{"formula": "spinel LiInCr4O8", "xc": "r2SCAN+U", "remark": "the magnetic order is undecided", "magnetic moment [μB/atom]": 0.00}
{"formula": "trigonal CuMnWCl6", "sg": "P3", "xc": "r2SCAN+U", "remark": "the magnetic order is undecided", "magnetic moment [μB/atom]": 0.22}
{"formula": "scheelite-type ZrGeO4", "xc": "r²SCAN", "magnetic moment [μB/atom]": 0.00}
{"formula": "rhombohedral Zr2CS", "sg": "R3m", "xc": "r²SCAN", "magnetic moment [μB/atom]": 0.00}
{"formula": "triclinic KAg(IO3)2", "sg": "P-1", "xc": "r²SCAN", "magnetic moment [μB/atom]": 0.00}
{"formula": "BaRhAsF", "sg": "P4/nmm", "xc": "GGA-PBE", "magnetic moment [μB/atom]": 0.00}
{"formula": "orthorhombic SmCd2Ga2", "sg": "Imma", "xc": "r²SCAN", "remark": "4f moments left out", "magnetic moment [μB/atom]": 0.00}
{"formula": "monoclinic Cu3PSeS3", "sg": "Pc", "xc": "r2SCAN+rVV10", "magnetic moment [μB/atom]": 0.00}
{"formula": "V2O3", "sg": "Ibca", "xc": "r²SCAN", "magnetic moment [μB/atom]": 0.80}
{"formula": "hexagonal LaSeF", "sg": "P63/mmc", "xc": "HSE", "magnetic moment [μB/atom]": 0.00}
{"formula": "orthorhombic CrP", "sg": "Pnma", "xc": "r²SCAN", "magnetic moment [μB/atom]": 0.00}
{"formula": "monoclinic PdCrCl6", "sg": "P2/c", "xc": "r2SCAN+U", "remark": "the magnetic order is undecided", "magnetic moment [μB/atom]": 0.00}
{"formula": "monoclinic ThTiGeO6", "sg": "Cm", "xc": "HSE", "magnetic moment [μB/atom]": 0.00}
{"formula": "CuMoF8", "sg": "P4212", "xc": "r2SCAN+U", "magnetic moment [μB/atom]": 0.00}
{"formula": "Lu4O5S", "sg": "P2/m", "xc": "GGA-PBE", "magnetic moment [μB/atom]": 0.00}
{"formula": "tetragonal LaFe2Ge2", "sg": "I4/mmm", "xc": "GGA-PBE", "magnetic moment [μB/atom]": 0.00}
{"formula": "orthorhombic MnCo2RhP2", "sg": "Pmn21", "xc": "GGA-PBE", "magnetic moment [μB/atom]": 0.65}
{"formula": "orthorhombic ordered Sr0.5Ca0.5I2", "sg": "Imma", "xc": "r2SCAN+rVV10", "magnetic moment [μB/atom]": 0.00}
{"formula": "cubic Cr2MoN4", "sg": "Fd-3m", "xc": "r²SCAN", "magnetic moment [μB/atom]": 0.00}
{"formula": "WB3P5", "sg": "P3m1", "xc": "r²SCAN", "magnetic moment [μB/atom]": 0.00}
{"formula": "Pb2CuO2Br2", "sg": "P21/m", "xc": "r2SCAN+rVV10", "magnetic moment [μB/atom]": 0.00}
{"formula": "tetragonal Li2BaZn2O4", "sg": "P4/m", "xc": "r²SCAN", "magnetic moment [μB/atom]": 0.00}
{"formula": "hexagonal Sc5NiSi3", "sg": "P63/mcm", "xc": "GGA-PBE", "magnetic moment [μB/atom]": 0.00}
{"formula": "tetragonal Mn4Co3GaC", "sg": "I4mm", "xc": "r²SCAN", "magnetic moment [μB/atom]": 1.94}